Simulation summary

| formula | symmetry | case | theory | remark | result |
|---|---|---|---|---|---|
| ScC3O6H3 | R3m | - | DFT (r2SCAN) | - | mean electron effective mass 1.20 electron masses |
| C3Cl3N3 | C2/c | - | r²SCAN+D4 | - | mean electron effective mass 2.36 electron masses |
| B2NSb | - | two-dimensional crystal | DFT (PBEsol) | - | electron affinity 4.44 eV |
| GeSi5 | P2/c | (001)-plane biaxial strain: +3% | DFT (r2SCAN) | doubtful: the gap is so narrow that the bands may be inverted | mean electron effective mass 0.28 electron masses |
| La3Au3Bi2AsH3 | R3 | - | PET-MAD-S 1.6 (machine-learned potential) | - | volume 21.2 Å³ per atom |
| AsNiTa2 | P21/m | (100)-plane biaxial strain: +2% | vdW-DF3-opt1 | - | density of states within about 0.2 eV of the Fermi level 0.552 states/eV per atom |
| O4TiZr | C2/m | under uniaxial strain of +3% in the [001] direction | RS-DDH | doubtful: the result may have an error that comes from the set-up or the analysis | onset of strong absorption (10 per μm) 5.300 eV |
| CsNa2VO4 | I-42m | - | DFT (PBEsol) | doubtful | hole mass (harmonic mean over directions) 2.086 m_e |
| FeMn2Pb3 | Cmmm | - | DFT (LDA) | - | lowest optical phonon at the zone centre (negative if imaginary) 70.56 cm⁻¹ |
| CrSiSe3 | R-3 | - | DFT (LDA) | - | largest spin moment on one atom 2.792 μB |
| Al3CoHf3Rh2 | P-62m | - | DFT (PBEsol) | - | volume 16.2 Å³ per atom |
| Li3NbS2Se2 | Cmm2 | (100)-plane biaxial strain: +1.6% | DFT (PBEsol) | - | theoretical smallest direct gap 2.740 eV |
| AlC2Nb | P4/mmm | - | DFT (r2SCAN) | - | formation energy -0.18 eV per atom |
| C6H8N10O10 | P-1 | under an applied pressure of 3 GPa | HISS | doubtful | hole mass (harmonic mean over directions) 2.223 m_e |
| CLa3P | Cmcm | - | r²SCAN+SOC | - | formation energy -0.78 eV per atom |
| CoNi4Pd3 | P4/mmm | - | DFT (PBEsol) | - | volume 12.1 Å³ per atom |
| Al3Ga5Se5Te3 | P3m1 | under an applied pressure of 2 GPa | DFT (LDA) | - | hole mass (harmonic mean over directions) 0.202 m_e |
| AuIr5 | Cmmm | +2% biaxial (100) strain at constant perpendicular cell length | CHGNet 0.3.0 (machine-learned potential) | - | energy relative to the unstrained cell 22.91 meV/atom; mean in-plane stress, positive in tension 11.16 GPa |
| KNbO3 | Amm2 | - | r²SCAN-L | doubtful: a reported test of magnetic order or of stability may not show what is said of it | mean electron effective mass 0.54 electron masses |
| C8H18N2O4 | C2/m | - | HISS | - | theoretical band gap 7.69 eV |
| Ge4Na2O9 | Pca21 | - | vdW-DF-cx | doubtful: it includes the strain energy of another functional's geometry | formation energy -1.74 eV per atom |
| Cd3HgZn4Se8 | R3m | at 4.5 GPa | SevenNet-0 (machine-learned potential) | - | volume 24.8 Å³ per atom |
| CoLaPtSi2 | P4/nmm | - | DFT (PBEsol) | - | density of states within about 0.2 eV of the Fermi level 0.547 states/eV per atom; spin polarisation near the Fermi level 14.02 %; shear modulus (Hill average) 62.21 GPa; Young's modulus (Hill average) 163.7 GPa; elastic constant C11 241.9 GPa; elastic constant C12 83.20 GPa |
| AlGaNiPt2Ti | Pmm2 | Pmm2-type order, 0% pairs of dissimilar atoms | DFT (r2SCAN) | - | density of states within about 0.4 eV of the Fermi level 0.636 states/eV per atom |